Ga2Al3P5 (space group Cm); HSE06 hybrid DFT; ΔEf: -0.64 eV/atom
Pt2NiCuAl6 (space group Amm2); LAK (remark: doubtful: it includes the strain energy of another functional's geometry); ΔEf: -0.59 eV/atom
Sn3SiS4Se4 (space group P2/m); r²SCAN+D3(BJ); ΔEf: -0.49 eV/atom
CdSn3Se4 (space group R-3m), R3m site ordering, fraction of unlike pairs = 12%; r2SCAN meta-GGA; ΔEf: -0.47 eV/atom
MgHf3N4 (space group Pm-3m); PET-OMat-S (machine-learned potential); ΔEf: -1.70 eV/atom
Cd6Zn4Se2TeS7 (space group Pm); PET-OMat-S (machine-learned potential); ΔEf: -0.62 eV/atom
Mg2LaRh (space group Cmcm); PET-MAD-S 1.6 (machine-learned potential); ΔEf: -0.52 eV/atom
VFeCo6 (space group P-6m2); r²SCAN-L (remark: doubtful: it includes the strain energy of another functional's geometry); ΔEf: 0.00 eV/atom
Cr3FeS4 (space group I-42m); TM (remark: doubtful: it includes the strain energy of another functional's geometry); ΔEf: -0.24 eV/atom
PbBeZn2Se4 (space group P3m1); SCAN; ΔEf: -0.63 eV/atom
Mg5RhAg (space group P4/mmm); AM05; ΔEf: -0.15 eV/atom
Pd4Ag2ZnGa (space group P4/mmm); PET-MAD-S 1.6 (machine-learned potential); ΔEf: -0.43 eV/atom
Zr5Sb (space group Cmmm); r2SCAN meta-GGA; ΔEf: -0.30 eV/atom
ZrCu2Sb (space group P63/mmc); DFT (PBEsol); ΔEf: -0.21 eV/atom
TbCuC2 (space group Amm2); MS-B86bl (remark: doubtful: it includes the strain energy of another functional's geometry); ΔEf: -0.03 eV/atom
TaNbO (space group P4mm); MACE-MPA-0 (machine-learned potential) (remark: doubtful: it includes the strain energy of another functional's geometry); ΔEf: -1.15 eV/atom
Ti3V3C4 (space group P3m1); DFT-LDA (remark: doubtful: it includes the strain energy of another functional's geometry); ΔEf: -0.55 eV/atom
CH2P4 (space group P1); RPA@r²SCAN (remark: doubtful: it includes the strain energy of another functional's geometry); ΔEf: 0.28 eV/atom
TiNbCo5Pt (space group Pmm2); mBEEF; ΔEf: -0.31 eV/atom
PtCo3Al4 (space group Im-3m); DFT (PBEsol); ΔEf: -0.66 eV/atom
MgCa2ZnO4 (space group Pmm2); HSE06+D3(BJ) (remark: doubtful: it includes the strain energy of another functional's geometry); ΔEf: -2.49 eV/atom
SbBPAs (space group R3m); rev-vdW-DF2; ΔEf: -0.01 eV/atom
BaLa2CaS5 (space group I4/mcm); PET-OMat-S (machine-learned potential); ΔEf: -2.03 eV/atom
RuSn4 (space group P3121); DFT (PBEsol); ΔEf: -0.17 eV/atom